clean Si(111)-2×2 with adatoms, band of the symmetric Si-H stretch of SiH3 bonded to Si (2 modes per cell) at the reacting site after the step Si2H6(g) → SiH3* + SiH3* (at an adatom and the nearest rest atom (bare Si and bare Si)), 1.5 nm² cell by rev-vdW-DF2 (remark: not checked against measurements; the product may have lower forms) → infrared band strength per cell for out-of-plane polarisation 54 km/mol
OH-terminated amorphous SiO2 (4.1 OH nm⁻²), band of the O-H stretch of hydrogen-bonded OH bonded to Si (the higher in wavenumber of 2 such; one mode per cell) at the reacting site before the step O-H* + SiMe2(NMe2)2 → O-SiMe(NMe2)2* + CH4, in-plane cell area of 1.5 nm² by DFT-PBEsol (remark: not checked against measurements; one small patch, and a learned potential made the glass; rough, from few k-points) → sum of the two in-plane components of the infrared intensity per cell 650 km/mol
surface-hydroxylated α-Al2O3(0001) with bridge-bonded OH at an areal density of 15.3 nm⁻², band of the bend of OH bonded to two Al (the highest in wavenumber of 3 such; 8 modes per cell) at the reacting site before the step O-H* + MoOCl4 → O-MoOCl3* + HCl, in-plane cell area of 1.4 nm² by r2SCAN+rVV10 (remark: not checked against measurements; less sure, as it couples to atoms that were held) → infrared band strength per cell for out-of-plane polarisation 58 km/mol
β-Si3N4(0001) with 6.0 NH2 and 6.0 NH per nm², band of the wag of NH2 bonded to two Si (one mode per cell) at the reacting site before the step N-MoF5* + N2H4 → N-MoF4(NHNH2)* + HF (earlier: MoF6 binds at N-H and loses F as HF; one surface proton had also moved), 1.5 nm² cell by rev-vdW-DF2 (remark: not checked against measurements) → infrared band strength per cell for out-of-plane polarisation 10 km/mol
amorphous HfO2 surface with 6.7 fluorine atoms per square nanometer, band of the antisymmetric Hf-O stretch of O bonded to three Hf (mixed with the Hf-F stretch of F bonded to Hf; skeletal bend at Hf bonded to F and five O; one mode per cell), in-plane cell area of 1.2 nm² by DFT-PBEsol (remark: not checked against measurements; one small patch, and a learned potential made the glass) → infrared band strength per cell for out-of-plane polarisation 3.2 km/mol
Ge(100)-(2×1):H,OH (one of each per dimer, OH at the same end of every dimer in a row), band of the rock of CH3 bonded to N (the lower in wavenumber of 2 such; 3 modes per cell) at the reacting site after the step O-H* + Hf(NEtMe)4 → O-Hf(NEtMe)3* + HNEtMe, in-plane cell area of 1.3 nm² by DFT-PBEsol (remark: not checked against measurements; the product may have lower forms) → infrared band strength per cell for out-of-plane polarisation 6.2 km/mol
H:Si0.5Ge0.5(100)-2×1 with both atoms of every dimer singly H-terminated, band of the Si-H stretch of SiH bonded to three Ge (mixed with the Si-H stretch of SiH bonded to two Ge and Si; one mode per cell), in-plane cell area of 1.2 nm² by rev-vdW-DF2 (remark: not checked against measurements; one random arrangement of the alloy) → infrared band strength per cell for out-of-plane polarisation 1.7 km/mol
H/4H-SiC(0001) (1 ML, Si on-top sites), band of the bend of SiH bonded to three C (6 modes per cell) at the reacting site after the step Si-H* + SiMe3(NMe2) → Si-SiMe3* + HNMe2, in-plane cell area of 1.0 nm² by r2SCAN+rVV10 (remark: not checked against measurements; the product may have lower forms; less sure, as it couples to atoms that were held) → infrared band strength per cell for out-of-plane polarisation 0.4 km/mol
AlN(10-10) with all Al on-top sites singly occupied by NH2 and all N on-top sites by H, band of the symmetric N-H stretch of weakly hydrogen-bonded NH2 bonded to Al (4 modes per cell) at the reacting site after the step N-H* + MoO2Cl2 → N-MoO2Cl* + HCl, in-plane cell area of 0.9 nm² by rev-vdW-DF2 (remark: not checked against measurements; the product may have lower forms) → infrared band strength per cell for out-of-plane polarisation 11 km/mol
clean Ru(0001) surface, band of the Ru-N stretch of NH bonded to C and Ru (one mode per cell) at the reacting site after the step aniline → NHPh* + H* (aniline dissociates at a bond to H), in-plane cell area of 1.0 nm² by rev-vdW-DF2 (remark: not checked against measurements; the product may have lower forms) → infrared band strength per cell for out-of-plane polarisation 2.8 km/mol